{"formula": "Ba1 Ca3 Se4", "sg": "No. 194", "case": "V_Se^× defect (next to 3 Ba and 3 Ca), cell size N_atoms = 48", "xc": "MS0", "remark": "doubtful", "theoretical widest gap near the Fermi level [eV]": 1.873}
{"formula": "Ge3 Pt5 Si2 Ti5", "sg": "No. 160", "case": "Au_Pt defect (site 2 of 5), 6.67% Au doping", "xc": "DFT-HSE06", "remark": "doubtful: the moment doesn't fit the electron count, so bands are partly filled on this k-mesh", "theoretical widest gap near the Fermi level [eV]": 1.342, "theoretical gap between filled and empty levels [eV]": 0.000, "net spin moment of the cell [μB]": 0.500, "largest spin moment on one atom [μB]": 0.206}
{"formula": "orthorhombic perovskite lanthanum gallium oxide", "case": "Al_Ga defect, 25% Al doping", "observed": "undoped LaGaO3 (orthorhombic perovskite, Pnma): band gap 4.4 eV", "xc": "DFT-HSE06", "theoretical widest gap near the Fermi level [eV]": 5.788, "theoretical gap between filled and empty levels [eV]": 5.788}
{"formula": "Cu13 O26 Sc11 Ti2", "sg": "No. 1", "case": "dopants far apart", "xc": "DFT-HSE06", "remark": "doubtful", "theoretical widest gap near the Fermi level [eV]": 2.306}